Computed values

| Crystal | Space group | Theory | Result |
|---|---|---|---|
| Ta2WCu | P4/mmm | PBE | volume 16.2 Å³/atom |
| hcp elemental cadmium | P63/mmc | r2SCAN | resistivity times mean free path, ρλ (in the basal plane) 12.49 10⁻¹⁶ Ω m²; resistivity times mean free path, ρλ (along c) 12.45 10⁻¹⁶ Ω m² |